Q: What does r²SCAN+rVV10 give for Ca3 Cd1 O4 [Pmmn]?
A: The volume is 16 Å³ per atom.

Q: What does r²SCAN, from the optical spectrum give for B6 Er1 Mn2 [Immm] (wavelength: 633, thickness: 10)?
A: The plasma energy of the free electrons is 2.75 eV.

Q: What does HSE06+D3 give for Ba1 O6 Sn1 Te1 [P312]?
A: The calculated least direct gap is 4.87 eV, the density is 5.73 g/cm³ and the energy above competing phases is -31 meV/atom.

Task: estimate the DFT-r2SCAN result for Hf1 Pd6 Ti1 [P63/mmc].
Answer: shear modulus 90 GPa and Young's modulus 234 GPa

Q: What does Boltzmann equation in r²SCAN give for Ga1 O3 Sc1 [C2/m] (temperature: 300)?
A: The mean lattice thermal conductivity in r2SCAN at 300 K is 22.5 W/(m K), the lattice thermal conductivity in its worst direction at 300 K by the Boltzmann equation in r2SCAN is 16.16 W/(m K), the ratio of the best direction's lattice thermal conductivity to the worst's at 300 K by the Boltzmann equation in r2SCAN is 2.03, the mean width of the phonons, as a share of their frequency, at 300 K by the Boltzmann equation in r2SCAN is 0.99 % and the share of the lattice thermal conductivity that is tunnelling between modes at 300 K by the Boltzmann equation in r2SCAN is 1.31 %.

Task: estimate the DFT-PBEsol result for AgSnF6 [P-1].
Answer: shear modulus 13 GPa and Young's modulus 29 GPa

Q: What does DFT-r2SCAN give for delafossite AgAlO2 [R-3m]?
A: The energy of formation is -2.2 eV per atom.

Task: estimate the AMSET without the carriers' screening of phonons (r²SCAN's bands fitted to HSE06's, with spin-orbit coupling) result for Cd1 Mg1 P4 Sn2 [I-4] (temperature: 600, bands: hse06, carriers: electrons, doping: 19).
Answer: mobility of electrons at 600 K by AMSET 413 cm²/(V s), mobility of electrons at 600 K by AMSET along the second-best axis 414 cm²/(V s), share of polar phonons in the pure crystal's scattering of electrons at 600 K 94 %, rate at which polar phonons scatter electrons in the pure crystal at 600 K 25.5 per ps, mobility with 10¹⁹ electrons per cm³ at 600 K by AMSET 221 cm²/(V s) and conductivity with 10¹⁹ electrons per cm³ at 600 K by AMSET 354 S/cm